Calculated properties

Pt4S3Se5, N substituting for Se (site 4 of 5) in a sheet, 20% N by r2SCAN+D3(BJ)-ATM (remark: doubtful) → workfunction 5.23 eV
YAgS2 [P2/m] by PBEsol → bulk modulus K 62 GPa
Ge5C3 [I-42m] by GFN1-xTB (tight binding) → polycrystalline transverse sound velocity 3.647 km s⁻¹, Θ_D (elastic) 487.3 K
Hf3Se [Cmcm], (110) facet, 10.1-Å-thick slab by AM05 → workfunction 3.15 eV
ScURe4 [P63mc] by LDA → total magnetic moment per atom 0.17 μB/atom
CoMg2In2 [P4/mmm] by WC → calculated E_g 0.00 eV
ZrCu5 [P6/mmm], neutral missing Cu atom (VCu) (12-fold site), in the copper-rich limit, using a cell of 36 atoms by PBEsol → E_form 1.19 eV
Hf5Cu3 [P4/mmm], neutral Hf-on-Cu antisite (13-fold site), 32-atom cell, Hf-rich by r2SCAN+SOC (remark: doubtful: it includes the strain energy of another functional's geometry) → E_form 1.33 eV
ZrBr2I2 [P-1], neutral interstitial Cu (Cu_i), 30-atom cell, μ_i = μ_i(pure element) by r2SCAN+rVV10 (remark: doubtful: it includes the strain energy of another functional's geometry) → E_form 1.39 eV
Au2ZnAl2 [Pmmn], (010) facet, 6.5-Å-thick slab by r2SCAN+D3(BJ) (remark: doubtful) → density of states N(E) averaged over approximately E_F ± 0.2 eV 0.227 states/eV per atom
cubic Laves phase TiCo2, Nb incorporated on the Ti sublattice (NbTi), 1 out of 8 by r²SCAN → density of states N(E) averaged over approximately E_F ± 0.4 eV 1.334 states/eV per atom
NaTl3Cu4Te2O12 [C2/m], Ag substituting for Cu, 1 in 8 by r²SCAN (remark: not the ground state) → maximum spin magnetic moment on a single atom 0.658 μ_B
Hf4AlC2Se [P-6m2], neutral Se antisite on the C site (SeC), 32-atom simulation cell by HSE06 → density of states N(E) averaged over approximately E_F ± 0.4 eV 0.219 states/eV per atom
ordered Sr0.25Ca1.75NH [R3m] by PBEsol → ΔH_f -0.87 eV per atom
BaInCrF6 [P3m1], neutral In interstitial (In_i), 54-atom simulation cell by r2SCAN+rVV10 → total spin magnetic moment of the cell 19 μ_B, maximum spin magnetic moment on a single atom 3.076 μ_B
Ti5NbC2N4 [P3m1], neutral missing Ti atom (VTi) (site 5 of 5), 48-atom simulation cell by HSE12s → density of states N(E) averaged over approximately E_F ± 0.4 eV 0.237 states/eV per atom
UB2O6 [C2], sheet, 2-layer by rVV10 → IP 8.17 eV
GeGaSbSe [P3m1], sheet, layer count 1 by LDA → conduction-band effective mass 0.15 mₑ
Ir8Ag5Rh [Amm2] by r²SCAN → density 16.91 g/cm3, average nearest-neighbor distance ⟨d_NN⟩ 2.670 angstrom, unit-cell edge length a 3.883 angstrom, unit-cell edge length b 3.885 angstrom, c-axis length 28.38 angstrom, Rh–neighbour distance averaged over the 12 closest atoms 2.816 angstrom
In8Sn [I4/mmm], (110) surface, 20.4 Å film by r²SCAN (remark: doubtful) → density of states N(E) averaged over approximately E_F ± 0.2 eV 0.418 states/eV per atom
BaAgBi [P-6m2], neutral missing Bi atom (VBi), 24-atom simulation cell by PBEsol → density of states N(E) averaged over approximately E_F ± 0.4 eV 0.359 states/eV per atom
Mo3B2 [P4/mbm], Nb incorporated on the Mo sublattice (NbMo) (12-fold site), 1 out of 18 by r²SCAN → density of states N(E) averaged over approximately E_F ± 0.4 eV 0.487 states/eV per atom
NbPd2Al3 [P4/mmm], (101) facet, 11.3-Å-thick slab by r²SCAN (remark: doubtful) → density of states N(E) averaged over approximately E_F ± 0.2 eV 0.411 states/eV per atom
Y5ScN6 [C2/m], Hf substituting for Y (site 3 of 3), 1 in 15 by PBEsol (remark: doubtful) → substitution energy E_sub -1.09 eV
Pb2CdSnTe4 [P4mm], neutral Sn antisite on the Pb site (SnPb) (site 2 of 2), 32-atom cell, μ_i = μ_i(pure element) by mBEEF (remark: doubtful: it includes the strain energy of another functional's geometry) → E_form 0.35 eV
ZrPtS3Te [P3m1] by SCAN+rVV10 (remark: doubtful: it includes the strain energy of another functional's geometry) → ΔH_f -1.15 eV per atom
Hg6AsP3Cl4 [P1] by HSE06+D3 → density 6.358 g/cm3, average nearest-neighbor distance ⟨d_NN⟩ 2.375 angstrom, unit-cell edge length a 6.097 angstrom, unit-cell edge length b 8.297 angstrom, c-axis length 8.804 angstrom, As–neighbour distance averaged over the 3 closest atoms 2.458 angstrom
Y2RuCo [Fm-3m] by PBEsol (remark: without LO-TO splitting) → top zone-centre optical mode 188 1/cm
PdSnF6 [R-3m] by HLE17 → calculated E_g 1.43 eV
TiSnS3Se [Cm], sheet, 2-layer by rVV10 → cleaving energy 0.37 J/m^2
TaCrN [P31m], (10-10) surface, 8.7 Å film by PBEsol+DMFT → largest persistent d-electron local moment in the paramagnet 2.992 μ_B, maximum instantaneous local moment of a d shell 3.342 μ_B
TiTe [I41md], neutral interstitial N (N_i), in the titanium-rich limit, using a cell of 36 atoms by PET-OMat-S (machine-learned potential) → E_form -0.48 eV